DFT results

[r²SCAN+rVV10] Cu(110) slab, initially bare, with N surface coverage of 8.4 atoms per square nanometre, 0.72 nm² cell (remark: a rebuilt layer, which a real surface needn't reach; from a provisional projection): mean ICOHP of the intact back bonds to Cu before the modification (surface Cu bonded to 2 N of the added atoms) = -0.90 eV, mean ICOHP of the intact back bonds to Cu after the modification (surface Cu bonded to 2 N of the added atoms) = -0.50 eV